Calculated properties

* Sn2GeSi in P63mc, neutral Ge vacancy, 32-atom cell, from the pure elements: DFT (PBEsol) formation enthalpy -0.03 eV
* monoclinic ordered ZrTe1.5Se0.5 in Cm, monoclinic: r2SCAN meta-GGA DOS near EF (about ±0.4 eV) 0.263 states/eV per atom, VRH shear modulus G 29.48 GPa, VRH Young's modulus 74.24 GPa, largest normal-mode wavenumber at the simulation cell's Brillouin-zone center 215.1 cm-1, mixing energy relative to ZrTe2 and ZrSe2 in the C2/m structure -8.439 meV atom⁻¹, Poisson's ratio (Voigt–Reuss–Hill average) 0.259